Calculated properties

La3Y (C2/m)
functional: r2SCAN meta-GGA
mean Bader atomic volume of lanthanum: 37.4 Å^3
mean Bader atomic volume of yttrium: 33.4 Å^3

germanium dioxide (I4/m)
functional: r2SCAN meta-GGA
mean Bader atomic volume of germanium: 6.1 Å^3
mean Bader atomic volume of oxygen: 12.8 Å^3

C$_{20}$H$_{14}$F$_2$N$_2$ (P2$_1$/c)
functional: r2SCAN+rVV10
mean Bader atomic volume of carbon: 10.2 Å^3
mean Bader atomic volume of hydrogen: 6.8 Å^3
mean Bader atomic volume of nitrogen: 15.5 Å^3
mean Bader atomic volume of fluorine: 15.6 Å^3

C6H18Cl2N2O2Zn (P21)
functional: r2SCAN+rVV10
mean Bader atomic volume of nitrogen: 6.4 Å^3
mean Bader atomic volume of hydrogen: 6.2 Å^3
mean Bader atomic volume of zinc: 11.5 Å^3
mean Bader atomic volume of carbon: 9.5 Å^3
mean Bader atomic volume of oxygen: 15.0 Å^3
mean Bader atomic volume of chlorine: 33.3 Å^3